[RPBE at r2SCAN's lattice] diamond cubic elemental silicon, F–Au defect pair (Fᵢ–Au_Si), q = +1, point group Cs, approximately C_3v (remark: further local modes may be missing): d(F–Si) at the defect (64-atom host supercell, 1 k-point) = 1.642 Å